Computed values

## (101) surface of α-cristobalite SiO₂ with 4.9 Q³ silanols per nm², reaction In-O-H* + ZrCl4 → In-O-ZrCl3* + HCl (next cycle's ligand exchange; following O-H* + InMe3 → O-InMe2* + CH4 and then O-InMe2* + H2O → O-InMe(OH)* + CH4 and then O-InMe(OH)* + H2O → O-In(OH)2* + CH4; the grafted In is bonded to one O and one OH of the surface), 1.63 nm² cell
r2SCAN+rVV10 results
remark: the starting surface has a lower form
vacuum-aligned highest occupied eigenvalue of the slab in the final state without any gas-phase product: -7.91 eV
post-reaction slab LUMO (vs. vacuum, any volatile product removed): -3.57 eV
change in slab dipole per cell along the outward normal from before to after the step, once any volatile product has left: -0.80 e Å

## F-terminated Si(100)-(2×1) (one F per dimer atom), etch step (*Si)2(*SiF)Si• + SF4(g) → (*Si)2(*SiF)SiF + SF3(g) (the dangling bond taking F from SF4), 1.18 nm² cell
r2SCAN+rVV10 results
remark: a structure isn't fully relaxed; its k-points omit Γ, so the gap may be too wide
vacuum-aligned highest occupied level of the product slab, free of gaseous products: -6.77 eV
E_LUMO of the reacted slab (E_vac = 0, any gas product removed): -5.34 eV

## Si0.5Ge0.5(100)-(2×1), with one H on each dimer atom, etch step F2(g) → F (on a further Si) + F (on the site's own Ge), with the surface's Si-Ge and Ge-Si parted, and Si-Ge formed (the first reaction of F2 near the Ge-Ge back bond of (*Ge)(*Si)(*SiH)GeH), at a site with one Ge that starts bonded to H at 1.54, Si at 2.40, Si at 2.46 and Ge at 2.44 Å, 1.22 nm² cell
r2SCAN+rVV10 results
remark: its k-points omit Γ, so the gap may be too wide; one random arrangement of the alloy
highest occupied level of the slab relative to the vacuum level before reaction: -5.06 eV
E_LUMO (slab, before reaction, vs. vacuum): -3.38 eV

## β-Si3N4(0001) with 6.0 NH2 and 6.0 NH per nm², reaction N-H* + GeMe4 → N-GeMe3* + CH4 (first ligand exchange), 1.50 nm² cell
r2SCAN+rVV10 results
highest occupied level of the slab relative to the vacuum level before the reaction: -4.24 eV
pre-reaction slab LUMO (vs. vacuum): -0.54 eV
transition-state shift in the cell's outward dipole with respect to the surface before the reaction step: -0.44 e Å